Calculated properties

Compound & Space group & Theory & Remark & Mixing energy relative to Cd2HgO3 and Zn2HgO3 in the R-3m structure [meV atom⁻¹] \\
\hline
ZnCd3Hg2O6 & Cm, no. 8 & LDA & doubtful: it includes the strain energy of another functional's geometry & 19.56 \\